{"formula": "MgZn₄O₅", "sg": "I4̄, No. 82", "case": "bands: hse06, direction: fastest, kelvin: 600, field: 100, length: 50", "xc": "ensemble Monte Carlo (on r²SCAN's valleys corrected by HSE06)", "maximum electron drift velocity (T = 600 K) [10⁷ cm/s]": 2.21, "field required for 90% of maximum electron velocity at 600 K [kV/cm]": 300, "electron drift velocity vd (E = 100 kV/cm, T = 600 K) [10⁷ cm/s]": 0.78, "electron ⟨E⟩ at 100 kV/cm, 600 K [eV]": 0.095, "average electron velocity over the first 50 nm at 100 kV/cm and 600 K [10⁷ cm/s]": 0.74, "electron drift mobility in the field direction from Monte Carlo simulation at 600 K [cm²/(V s)]": 92}
{"formula": "chalcopyrite MgSiN₂", "case": "bands: hse06, direction: fastest, kelvin: 600, field: 100, length: 50", "xc": "ensemble Monte Carlo (on r²SCAN's valleys corrected by HSE06)", "maximum electron drift velocity (T = 600 K) [10⁷ cm/s]": 2.10, "field required for 90% of maximum electron velocity at 600 K [kV/cm]": 440, "electron drift velocity reduction from E_peak to 2E_peak (T = 600 K) [%]": 19, "electron drift velocity vd (E = 100 kV/cm, T = 600 K) [10⁷ cm/s]": 0.71, "electron ⟨E⟩ at 100 kV/cm, 600 K [eV]": 0.088, "average electron velocity over the first 50 nm at 100 kV/cm and 600 K [10⁷ cm/s]": 0.67}
{"formula": "CuPt-ordered InGaP₂", "case": "bands: hse06, direction: fastest, kelvin: 600, field: 100, length: 50", "xc": "ensemble Monte Carlo (on r²SCAN's valleys corrected by HSE06)", "maximum electron drift velocity (T = 600 K) [10⁷ cm/s]": 1.35, "field required for 90% of maximum electron velocity at 600 K [kV/cm]": 14, "field Ep at the maximum of the 600 K electron velocity-field curve [kV/cm]": 20, "electron drift velocity reduction from E_peak to 2E_peak (T = 600 K) [%]": 24, "electron drift velocity vd (E = 100 kV/cm, T = 600 K) [10⁷ cm/s]": 0.77, "electron ⟨E⟩ at 100 kV/cm, 600 K [eV]": 0.652}
{"formula": "Zn₄BeO₅", "sg": "I4̄, No. 82", "case": "bands: hse06, direction: fastest, kelvin: 600, field: 100, length: 50", "xc": "ensemble Monte Carlo (on r²SCAN's valleys corrected by HSE06)", "remark": "still rising where the simulation ends", "maximum electron drift velocity (T = 600 K) [10⁷ cm/s]": 2.24}